Calculated properties

Task: estimate the r²SCAN result for AlCu2Ni (#8).
Answer: DOS within ~0.4 eV of E_F 0.480 states/eV per atom

Q: What does HSE give for SnPt4La2Si3 (#21)?
A: The DOS within ~0.4 eV of E_F is 0.397 states/eV per atom.

Q: What does HSE give for a neutral Nb-on-V antisite (site 2 of 3) in NbVC (P3m1) (36-atom cell)?
A: The DOS within ~0.4 eV of E_F is 0.332 states/eV per atom.

Q: What does GGA-PBEsol give for a neutral Ni vacancy (6-fold site) in LaNi3Cu (Imma) (30-atom cell)?
A: The DOS within ~0.4 eV of E_F is 0.880 states/eV per atom.

Task: estimate the GGA-PBEsol result for a neutral La-on-Sr antisite (next to 1 La, 12 Pt and 3 Sr) in Sr3LaPt8 (Cm) (36-atom cell).
Answer: DOS within ~0.4 eV of E_F 0.591 states/eV per atom

Task: estimate the r²SCAN result for a neutral Zr_In center in GaIn2Zr (#139) (36-site supercell).
Answer: DOS within ~0.4 eV of E_F 0.345 states/eV per atom

Task: estimate the r²SCAN result for a Ti_Nb center (6-fold site) in Nb3Si2 (#127) (1 in every 18 substituted).
Answer: DOS within ~0.4 eV of E_F 0.532 states/eV per atom

Q: What does HSE give for Bi4ZnMgCa2 (#5) (remark: doubtful)?
A: The DOS within ~0.4 eV of E_F is 0.097 states/eV per atom.